First-principles data

the RPA on formation and cohesion (on PBEsol's orbitals) predicts that hexagonal Na<sub>3</sub>Bi [P6<sub>3</sub>/mmc] has an ACFDT-RPA formation energy of -0.49 eV atom⁻¹ and a RPA cohesive energy of 1.87 eV atom⁻¹. As measured, it has a formation enthalpy of -190.5 kJ/mol.

r²SCAN gives WIrP [P-62m] (spin polarisation off) a G-modulus of 134 GPa and an elastic modulus (E) of 347 GPa.

r2SCAN+rVV10 predicts that O3-NaRhO<sub>2</sub> [R-3m] has a magnetization M of 0.0 μ_B/atom.

r²SCAN predicts that Cs<sub>4</sub>Ni<sub>3</sub>In<sub>5</sub> [P-3m1] (spin polarisation off) has a formation energy per atom of -0.2 eV atom⁻¹.

r2SCAN+U gives CuCrF<sub>6</sub> [P2<sub>1</sub>/c] a theoretical band-gap energy of 0.6 eV.

PBE gives Sc<sub>2</sub>TiB<sub>5</sub> [Cmcm] a ρ<sub>calc</sub> of 3.91 g/cm^3, an energy relative to competing phases of 51 meV atom⁻¹, a crystal binding energy relative to isolated atoms of 6.42 eV atom⁻¹ and a DOS at E<sub>F</sub> of 0.35 per eV per atom.

r²SCAN predicts that V7O15 [P1] has a volume per atom of 14 A^3/atom.

r2SCAN+U gives BaFeF<sub>4</sub> [Cmc2<sub>1</sub>] a maximum atomic magnetic moment μ<sub>max</sub> of 3.42 μ_B, a magnetisation μ<sub>0M</sub> of 0.00 T and an energy advantage of parallel spin alignment over the best alternative arrangement of -19 meV per magnetic atom. When it is measured, the ordered moment is 4.1 μB (for Fe, 4.2 K).